Computed values

[r2SCAN] amorphous InGaZnO4 (cooled at 270 K/ps), O atom (bonded to 1 In, 2 Ga and 1 Zn; 2.79 Å from the defect) at interstitial H (charge -1; as a hydroxyl; nearest metals Ga at 2.4 Å, In at 2.5 Å, Zn at 2.6 Å, In at 2.7 Å and Zn at 2.7 Å) (remark: such values missed their lab check; a learned potential made the glass; it may ionize in a larger cell; metals trap two of the electrons, and in HSE06 such forms are almost never as stable as charge +1; includes a lasting rearrangement of the glass): quadrupole coupling C_Q of ¹⁷O = 2.49 MHz, field-gradient asymmetry η = 0.69